Q: What does GGA-PBEsol give for ordered InAl₀.₅Ga₀.₅Se₃ (P1) (at 2 GPa)?
A: The frequency of the lowest Γ-point optical mode (negative values denote imaginary frequencies) is 45.13 cm^-1.

Task: estimate the GGA-PBEsol result for BaAl₂Se₂Te₂ (Cccm) (+2% [100] uniaxial strain, lateral dimensions fixed).
Answer: frequency of the lowest Γ-point optical mode (negative values denote imaginary frequencies) 28.86 cm^-1, ⟨ε_∞⟩ 6.268 and n_∞ (orientational average) 2.503

Task: estimate the GGA-PBEsol result for WTi3N4 (Cmm2).
Answer: frequency of the lowest Γ-point optical mode (negative values denote imaginary frequencies) 212.3 cm^-1, λ_ep 0.365 and average distance an electron travels between collisions at room temperature 4.323 nm

Q: What does HSE give for K₂YBiS₄ (P2/m) (uniaxial strain ε = +0.75% along [100])?
A: The frequency of the lowest Γ-point optical mode (negative values denote imaginary frequencies) is 49.05 cm^-1.

Q: What does GGA-PBEsol give for PbCd₄Se₅ (I4̄)?
A: The frequency of the lowest Γ-point optical mode (negative values denote imaginary frequencies) is 39.68 cm^-1.

Task: estimate the EAM (force field) result for Ta₂WTi₃ (Amm2).
Answer: frequency of the lowest Γ-point optical mode (negative values denote imaginary frequencies) 65.84 cm^-1

Task: estimate the GGA-PBEsol result for CoPtCu (P4/nmm).
Answer: frequency of the lowest Γ-point optical mode (negative values denote imaginary frequencies) 73.11 cm^-1

Q: What does GGA-PBEsol give for half-Heusler lithium zinc arsenide (F4̄3m)?
A: The frequency of the lowest Γ-point optical mode (negative values denote imaginary frequencies) is 184.0 cm^-1 and the n_e − n_o is 0.000.

Q: What does HSE03 give for Ga₂AlP₂As (P3̄m1) (at 6 GPa)?
A: The frequency of the lowest Γ-point optical mode (negative values denote imaginary frequencies) is 91.46 cm^-1.

Q: What does HSE give for ordered Mg₀.₈Zn₀.₂S (R3m)?
A: The frequency of the lowest Γ-point optical mode (negative values denote imaginary frequencies) is 47.75 cm^-1.

Task: estimate the HSE result for Li₂TlAlSe₂S₂ (C2).
Answer: frequency of the lowest Γ-point optical mode (negative values denote imaginary frequencies) 69.15 cm^-1

Q: What does r²SCAN give for Ba2NF (R-3m) (at 8 GPa)?
A: The frequency of the lowest Γ-point optical mode (negative values denote imaginary frequencies) is 76.36 cm^-1.

Q: What does r²SCAN give for Ga3Al2BAs6 (P3m1) (+1.6% biaxial strain in the (0001) plane)?
A: The frequency of the lowest Γ-point optical mode (negative values denote imaginary frequencies) is 43.93 cm^-1.

Task: estimate the GGA-PBEsol result for Hf₃TaO (Pm3̄m).
Answer: frequency of the lowest Γ-point optical mode (negative values denote imaginary frequencies) 116.5 cm^-1

Task: estimate the GGA-PBEsol result for AgCu₂PS₄ (I4̄2m).
Answer: frequency of the lowest Γ-point optical mode (negative values denote imaginary frequencies) 34.44 cm^-1

Task: estimate the EAM (force field) result for CoAl₃ (P4/mmm).
Answer: frequency of the lowest Γ-point optical mode (negative values denote imaginary frequencies) 134.4 cm^-1

Q: What does PET-MAD-S 1.6 (machine-learned potential) give for Hf2Ti3VN6 (P-3m1)?
A: The frequency of the lowest Γ-point optical mode (negative values denote imaginary frequencies) is 80.10 cm^-1.

Q: What does GGA-PBEsol give for Mg₃Zn₄S₅Se₂ (R3m) (strained +2.4% in shear between [0001] and [112̄0])?
A: The frequency of the lowest Γ-point optical mode (negative values denote imaginary frequencies) is 26.63 cm^-1.

Task: estimate the GGA-PBEsol result for Rb₂VCl₃F (Immm) (uniaxial strain ε = +2.4% along [001]) (remark: not the ground state).
Answer: frequency of the lowest Γ-point optical mode (negative values denote imaginary frequencies) 46.26 cm^-1

Q: What does PET-MAD-S 1.6+D3(BJ) (machine-learned potential) give for ordered LuIn₀.₅Ga₀.₅N₂ (Amm2)?
A: The frequency of the lowest Γ-point optical mode (negative values denote imaginary frequencies) is 56.51 cm^-1.

Task: estimate the GGA-PBEsol result for AcCuTeO₆ (P312) (strained +3.6% in shear between [112̄0] and [0001]).
Answer: frequency of the lowest Γ-point optical mode (negative values denote imaginary frequencies) 86.91 cm^-1

Q: What does HSE give for CaCu₂AgZn₂ (P3̄m1)?
A: The frequency of the lowest Γ-point optical mode (negative values denote imaginary frequencies) is 78.37 cm^-1.

Q: What does GGA-PBEsol give for HfMoSi (Fmmm)?
A: The frequency of the lowest Γ-point optical mode (negative values denote imaginary frequencies) is 116.1 cm^-1, the λ_ep is 0.589 and the average distance an electron travels between collisions at room temperature is 3.123 nm.

Task: estimate the r²SCAN result for Sc3N2 (P-3m1).
Answer: frequency of the lowest Γ-point optical mode (negative values denote imaginary frequencies) 151.7 cm^-1